compound  space group  functional  elastic constant (C11) [GPa]  elastic constant (C12) [GPa]  elastic constant (C13) [GPa]  elastic constant (C22) [GPa]  elastic constant (C23) [GPa]  elastic constant (C33) [GPa]
Pd<sub>3</sub>Rb<sub>2</sub>S<sub>4</sub>  Fddd  r²SCAN  60.2  35.7  13.7  57.7  12.3  26.9